r2SCAN+rVV10 run on near-interface As dangling bond backed by Al, Ga and In (one each) in an Al2O3 on As-terminated In0.5Ga0.5As(001) stack, 1.0 Å into the In0.5Ga0.5As from interface 2, the lower As-terminated (001) face of In0.5Ga0.5As against Al2O3, total charge 0, reaction: As-H + HCl → As-Cl + H2 (remark: one path at one site in one model; an end point may not be fully relaxed; the path dips below its end; not checked against measurements) finished: energy change of the reaction (products minus reactants) = -0.68 eV
LC-ωPBE run on SiO2 on Si0.5Ge0.5(001) strained to Si, Si dangling bond (backed by two Si and one Ge, a model of the Pb1 centre) near the interface, 1.0 Å into the Si0.5Ge0.5 from interface 1, total charge 0, reaction: Si• + HCl → Si-Cl + H (remark: one path at one site in one model; not checked against measurements) finished: energy change of the reaction (products minus reactants) = 1.21 eV
RPBE run on Si dangling-bond defect of the Si_2O≡Si type near the interface of HfSiO4 on Si(001), 0.6 Å into the Si from interface 2, the lower (001) face of Si against HfSiO4, total charge 0, reaction: Si-H + HF → Si-F + H2 (remark: one path at one site in one model; an end point may not be fully relaxed; not checked against measurements) finished: energy change of the reaction (products minus reactants) = -0.66 eV
HISS run on near-interface dangling-bond defect on a C atom bonded to three Si atoms, in SiO2 on the polar (0001)/(000-1) surfaces of 4H-SiC, 0.8 Å into the 4H-SiC from interface 2, the C face, (000-1), of 4H-SiC against SiO2, total charge +1, reaction: among the atoms of C-H + H on an anion, a step that breaks O-H and forms C-H (remark: one path at one site in one model; the reactants have a lower arrangement; the same calculation in HSE06 missed its lab check) finished: energy change of the reaction (products minus reactants) = 1.08 eV
r²SCAN run on oxygen vacancy near the a-Al2O3/a-SiO2 interface, 6.1 Å into the amorphous SiO2 from interface 1, total charge 0, reaction: among the atoms of Si-Si + H2O, a step that breaks O-H and forms Si-H (remark: one path at one site in one model; may include a change elsewhere in the stack; the start is hardly a minimum; not checked against measurements) finished: energy change of the reaction (products minus reactants) = -3.49 eV
HISS run on regular Si-O bond near the a-HfO2/a-SiO2 interface, 1.3 Å into the amorphous SiO2 from interface 1, total charge 0, reaction: among the atoms of Si-O + HCl, a step that breaks Cl-H and forms O-H and Si-Cl (remark: one path at one site in one model; not checked against measurements) finished: energy change of the reaction (products minus reactants) = 2.61 eV
HSE06 run on As dangling bond backed by two Ga and one As, near the Al2O3/As-terminated GaAs(001) interface, 1.2 Å into the GaAs from interface 1, the upper As-terminated (001) face of GaAs against Al2O3, total charge -1, reaction: As-H + H in a bond of the channel → bare As + H2 (remark: one path at one site in one model; the bonds that change differ from those named; not checked against measurements) finished: energy change of the reaction (products minus reactants) = 0.09 eV